Simulation summary

compound, symmetry, case, method, remark, result
La-Mo-Ir compound LaMo11Ir4, P1, far configuration, HSE06 hybrid DFT, "doubtful: the cells may differ in a second way, such as a distortion that only some of them made, so their differences needn't come from the stated change", N(E) within ~0.4 eV of EF 0.746 states/eV per atom
IrNi3Ge2 (iridium nickel germanide), Pmc21, "Ga incorporated on the Ge sublattice (next to 4 Ir and 5 Ni), on 1 of 8 sublattice sites", DFT-LDA, -, N(E) within ~0.4 eV of EF 0.495 states/eV per atom
SrLaRu2Si2 (strontium lanthanum ruthenium silicide), P4mm, -, r²SCAN+SOC, -, N(E) within ~0.4 eV of EF 0.589 states/eV per atom
Pd2Te3 (palladium telluride), R-3m, "neutral Te-on-Pd antisite defect, 35-atom supercell", MGGAC, -, N(E) within ~0.4 eV of EF 0.512 states/eV per atom
Ta-Pt-Sn compound Ta6PtSn, Pm-3, -, MS1, -, N(E) within ~0.4 eV of EF 1.071 states/eV per atom
Mg-In-Ga compound Mg7In2Ga2, C2/m, -, r²SCAN+SOC, -, N(E) within ~0.4 eV of EF 0.334 states/eV per atom
Ag-Au-Cu-Sn compound AgAu3Cu2Sn2, Pm, -, optB88-vdW, -, N(E) within ~0.4 eV of EF 0.320 states/eV per atom
Ba-Ag-Zn-Ga compound Ba2Ag4Zn3Ga, C222, -, GGA-PBEsol, -, N(E) within ~0.4 eV of EF 0.514 states/eV per atom
B1 C1 Pd1 Y1, P4/nmm, "neutral Pd-on-Y antisite defect, 32-atom supercell", DFT-LDA, -, N(E) within ~0.4 eV of EF 0.249 states/eV per atom
TiSnS4 (titanium tin sulfide), Pnc2, -, DFT-LDA, -, N(E) within ~0.4 eV of EF 0.275 states/eV per atom
ZrRhAs (zirconium rhodium arsenide), P31m, -, GGA-PBEsol, "doubtful: the average over energy may be far from the value at the Fermi level itself, and can even change the other way", N(E) within ~0.4 eV of EF 0.540 states/eV per atom
Pd-Au compound Pd5Au, C2/m, "neutral interstitial C, 36-atom supercell", HSE06 hybrid DFT, -, N(E) within ~0.4 eV of EF 0.947 states/eV per atom
La2Pd4AgSi3 (lanthanum palladium silver silicide), P-4m2, "Au incorporated on the Pd sublattice (site 2 of 3), on 1 of 16 sublattice sites", GGA-PBEsol, -, N(E) within ~0.4 eV of EF 0.565 states/eV per atom
Nb1 Se3 Te1 W1, P3m1, "neutral vacancy on the Te sublattice (site 2 of 2), 48-atom supercell", mTASK, "doubtful: the cells may differ in a second way, such as a distortion that only some of them made, so their differences needn't come from the stated change", N(E) within ~0.4 eV of EF 0.372 states/eV per atom
Pd-Au-Ag compound Pd3Au3Ag, P63/m, -, r²SCAN+SOC, "doubtful: the average over energy may be far from the value at the Fermi level itself, and can even change the other way", N(E) within ~0.4 eV of EF 0.623 states/eV per atom
NiTa2Se6 (nickel tantalum selenide), -, "Bi incorporated on the Se sublattice (site 2 of 3) in a sheet, on 1 of 18 sublattice sites", r2SCAN meta-GGA, -, N(E) within ~0.4 eV of EF 0.229 states/eV per atom
Ti3TaWC5 (titanium tantalum tungsten carbide), R3m, "neutral vacancy on the C sublattice (site 4 of 5), 40-atom supercell", HSE06 hybrid DFT, -, N(E) within ~0.4 eV of EF 0.210 states/eV per atom
monoclinic Pt3Si, -, "As incorporated on the Si sublattice, on 1 of 8 sublattice sites", HSE06 hybrid DFT, -, N(E) within ~0.4 eV of EF 0.215 states/eV per atom
Y3Pd12In, P4/mmm, "neutral Y vacancy (site 1 of 2), 32-atom cell", GGA-PBEsol, -, N(E) within ~0.4 eV of EF 0.763 states/eV per atom
Sc-Hf-Al compound ScHf3Al8, Cm, "Tl incorporated on the Al sublattice (site 2 of 4), on 1 of 24 sublattice sites", TASK, -, N(E) within ~0.4 eV of EF 0.302 states/eV per atom
Fe6AlGe (iron aluminum germanide), P-6m2, "neutral Al-on-Fe antisite defect (site 2 of 2), 24-atom supercell", GGA-PBEsol, -, N(E) within ~0.4 eV of EF 0.872 states/eV per atom; spin polarization near EF -24.91 %; net spin magnetisation per cell 33.25 Bohr magnetons; maximum local spin moment 2.115 Bohr magnetons
HfW3C4, P-1, "Zr substituting for W (site 2 of 2), 1 in 12", r²SCAN+SOC, "doubtful: the cells may differ in a second way, such as a distortion that only some of them made, so their differences needn't come from the stated change", N(E) within ~0.4 eV of EF 0.278 states/eV per atom
As1 F4 P3 Sr4, Cm, -, r²SCAN+D3(BJ), -, N(E) within ~0.4 eV of EF 0.148 states/eV per atom; excess enthalpy over a mechanical mixture of Cmcm SrAsF and Cmcm SrPF 2.821 meV/atom
1T-PdSe2, -, "Pt incorporated on the Pd sublattice, on 1 of 9 sublattice sites", r2SCAN meta-GGA, -, N(E) within ~0.4 eV of EF 0.354 states/eV per atom
Sc-Cu-Ga compound ScCu5Ga7, C2, -, HSE06 hybrid DFT, -, N(E) within ~0.4 eV of EF 0.215 states/eV per atom
WAl5, P6322, "Sn substituting for W, 1 in 8", GGA-PBEsol, -, N(E) within ~0.4 eV of EF 0.312 states/eV per atom
Co-Ga compound Co13Ga3, Amm2, "Si incorporated on the Ga sublattice (next to 11 Co and 1 Ga), on 1 of 6 sublattice sites", r2SCAN meta-GGA, -, N(E) within ~0.4 eV of EF 0.707 states/eV per atom; spin polarization near EF -56.72 %; net spin magnetisation per cell 41.13 Bohr magnetons; maximum local spin moment 1.843 Bohr magnetons
LaRh2P2 (lanthanum rhodium phosphide), P3221, -, HSE06 hybrid DFT, -, N(E) within ~0.4 eV of EF 0.459 states/eV per atom
La-Sc-Zn compound LaSc3Zn4, P4/mmm, "neutral La self-interstitial, 32-atom supercell", GGA-PBEsol, -, N(E) within ~0.4 eV of EF 0.883 states/eV per atom
Sc-Rh-Cu compound ScRhCu4, F-43m, "neutral Rh-on-Cu antisite defect, 24-atom supercell", HSE06 hybrid DFT, -, N(E) within ~0.4 eV of EF 0.399 states/eV per atom
Sc3O (scandium oxide), P63/mcm, "neutral interstitial C, 24-atom supercell", GGA-PBEsol, -, N(E) within ~0.4 eV of EF 1.018 states/eV per atom
PbO2, Pnma, "Pt substituting for Pb, 1 in 8", vdW-DF3-opt1, "doubtful: the average over energy may be far from the value at the Fermi level itself, and can even change the other way", N(E) within ~0.4 eV of EF 0.278 states/eV per atom